First-principles data

Task: estimate the HSE06 result for the (100) surface plane of AsNaO4Zn (I-4, No. 82) (7.7 Å film).
Answer: theoretical minimum direct band gap 4.599 eV

Task: estimate the r2SCAN result for Ba2Mg3Ag (R-3m).
Answer: unit-cell parameter a 6.361 angstrom and lattice parameter c 16.30 angstrom

Task: estimate the r2SCAN+D3(BJ) result for a neutral yttrium monovacancy (V_Y) (site 2 of 2) in CaP4Y2Zr (P2/m, No. 10) (32-atom cell, from the pure elements).
Answer: formation enthalpy 8.0 eV

Task: estimate the HSE06 result for a neutral Nb-on-Pd antisite in NbPd2Al (P4/mmm) (32-atom cell).
Answer: electronic density of states near the Fermi level (within about 0.4 eV) 0.493 states/eV per atom

Task: estimate the r2SCAN result for Au3La2Pd2 (C2/m, No. 12).
Answer: electronic density of states near the Fermi level (within about 0.4 eV) 0.454 states/eV per atom

Q: What does r2SCAN give for Cl6InKTiTl (R3, No. 146)?
A: The formation energy is -1.7 eV per atom.

Task: estimate the PET-OMat-S (machine-learned potential) result for Cd4NiPd2 (I4/mmm, No. 139).
Answer: volume per atom 18 Å³ per atom

Q: What does HSE06 give for the (10-10) surface of MgPb2Se3 (P-3m1) (3.6 Å film)?
A: The E_vac − E_CBM is 3.5 eV.

Q: What does PBEsol give for substitutional phosphorus on the arsenic site (P_As) in AsKRb2 (P63/mmc, No. 194) (1 in 8)?
A: The theoretical energy separation between the highest filled and lowest empty states is 0.000 eV.

Q: What does N12 give for the (010) surface of HfNbNiSi2 (C2/m) (5.7 Å film)?
A: The electronic density of states near the Fermi level (within about 0.2 eV) is 0.883 states/eV per atom.

Task: estimate the PET-OMat-S (machine-learned potential) result for the (100) surface plane of CoPSe (P21/c, No. 14) (5.5 Å film).
Answer: surface energy σ 0.4 J m-2

Q: What does r2SCAN+SOC give for a neutral gallium monovacancy (V_Ga) in GaNi6W (P4/mmm, No. 123) (32-atom cell, from the pure elements)?
A: The formation enthalpy is 2.1 eV.

Task: estimate the PBEsol result for the (100) surface plane of ordered MnP0.5As0.5 (Pmn21, No. 31) (9.7 Å film).
Answer: net magnetization 1.0 μ_B/atom

Task: estimate the HSE06 result for IrPt (P4/nmm, No. 129).
Answer: electronic density of states near the Fermi level (within about 0.2 eV) 0.747 states/eV per atom and mean carrier speed at the Fermi energy 6.247 10⁵ m/s

Task: estimate the PBEsol result for the (100) surface of Mg6AuZn (I4/mmm) (9.1 Å film) (remark: doubtful).
Answer: WF 3.9 eV

Task: estimate the LDA result for a neutral antimony antisite on the arsenic site (Sb_As) (site 2 of 3) in Al7As3Sb4 (R3m, No. 160) (42-atom cell, from the pure elements) (remark: doubtful: it includes the strain energy of another functional's geometry).
Answer: formation enthalpy 0.4 eV